DFT results

Formula & Symmetry & Method & Remark & Result \\
\hline
Ca3MnC & Pmmm & r2SCAN & - & largest site-resolved magnetic moment 2.91 μ_B; magnetization 0.00 T; spin polarization ratio at the Fermi energy (absolute value) 0.00 %; magnetic energy difference ΔE = E$_{other}$ − E$_{FM}$ (lowest-energy other order) -74 meV per magnetic atom \\
Fe$_{3}$GaO$_{6}$ & #206 & r2SCAN+U & - & largest site-resolved magnetic moment 3.96 μ_B; magnetization 0.00 T; magnetic energy difference ΔE = E$_{other}$ − E$_{FM}$ (lowest-energy other order) -82 meV per magnetic atom \\
TiMn3Al2Ge2 & P-4m2 & r2SCAN & - & largest site-resolved magnetic moment 3.45 μ_B; magnetization 0.00 T; spin polarization ratio at the Fermi energy (absolute value) 0.00 %; magnetic energy difference ΔE = E$_{other}$ − E$_{FM}$ (lowest-energy other order) -23.2 meV per magnetic atom \\
Mn$_{3}$CuC & #221 & r2SCAN & - & largest site-resolved magnetic moment 3.10 μ_B; magnetization 0.00 T; spin polarization ratio at the Fermi energy (absolute value) 0.00 %; magnetic energy difference ΔE = E$_{other}$ − E$_{FM}$ (lowest-energy other order) -5 meV per magnetic atom \\
Cu$_{2}$HfO$_{4}$ & #2 & r2SCAN & - & largest site-resolved magnetic moment 0.61 μ_B; magnetization 0.00 T; magnetic energy difference ΔE = E$_{other}$ − E$_{FM}$ (lowest-energy other order) -40 meV per magnetic atom \\
VSi$_{2}$P$_{4}$ & #160 & r2SCAN & the magnetic order is undecided & largest site-resolved magnetic moment 0.91 μ_B; magnetization 0.09 T; magnetic energy difference ΔE = E$_{other}$ − E$_{FM}$ (lowest-energy other order) 0.0 meV per magnetic atom \\
Ni$_{5}$Zn & #189 & r2SCAN & - & largest site-resolved magnetic moment 0.64 μ_B; magnetization 0.47 T; spin polarization ratio at the Fermi energy (absolute value) 72 %; magnetic energy difference ΔE = E$_{other}$ − E$_{FM}$ (lowest-energy other order) 19 meV per magnetic atom \\
Co$_{3}$Ga & #225 & r2SCAN & - & largest site-resolved magnetic moment 2.12 μ_B; magnetization 1.28 T; spin polarization ratio at the Fermi energy (absolute value) 61 %; magnetic energy difference ΔE = E$_{other}$ − E$_{FM}$ (lowest-energy other order) 74 meV per magnetic atom \\
FeRu$_{3}$Al$_{2}$ & #123 & r2SCAN & - & largest site-resolved magnetic moment 3.03 μ_B; magnetization 0.00 T; spin polarization ratio at the Fermi energy (absolute value) 0.00 %; magnetic energy difference ΔE = E$_{other}$ − E$_{FM}$ (lowest-energy other order) -86 meV per magnetic atom \\
Fe$_{4}$Pd$_{3}$Pt$_{9}$ & #160 & r2SCAN & - & largest site-resolved magnetic moment 3.60 μ_B; magnetization 0.49 T; spin polarization ratio at the Fermi energy (absolute value) 0.00 %; magnetic energy difference ΔE = E$_{other}$ − E$_{FM}$ (lowest-energy other order) -11 meV per magnetic atom \\
La$_{11}$V$_{12}$O$_{36}$ & #1 & r2SCAN+U & - & largest site-resolved magnetic moment 1.48 μ_B; magnetization 0.00 T; magnetic energy difference ΔE = E$_{other}$ − E$_{FM}$ (lowest-energy other order) -10 meV per magnetic atom \\
MnCoAsF & #25 & r2SCAN+rVV10 & the magnetic order is undecided & largest site-resolved magnetic moment 4.35 μ_B; magnetization 0.09 T; spin polarization ratio at the Fermi energy (absolute value) 9 %; magnetic energy difference ΔE = E$_{other}$ − E$_{FM}$ (lowest-energy other order) -37 meV per magnetic atom \\